DFT results

Crystal & System & Theory & Remark & Mo 3d5/2 core-electron binding energy (CEBE) from E_F on a scale anchored to one measured line [eV] & ΔE_B(Mo 3d5/2) relative to the substrate line [eV] & Initial-state part of BE(Mo 3d5/2) − BE(substrate Mo 3d5/2) [eV] & Relaxation contribution to the Mo 3d5/2 chemical shift with respect to the substrate peak [eV] \\
\hline
adsorbate-free Mo (110) facet & surface Mo atom (bonded to 10 Mo, and to Si of the adsorbate; level with the adsorbate-free surface's top heavy atom) beside reacted SiH2Cl2 (split into SiH2 (on Mo) and 2 × Cl (on Mo)), coverage 0.89 per nm² & r²SCAN ΔSCF on r²SCAN+rVV10 geometries & its lab check passed, but had no case like this; other products may be lower & 227.56 & -0.33 & -0.28 & -0.05 \\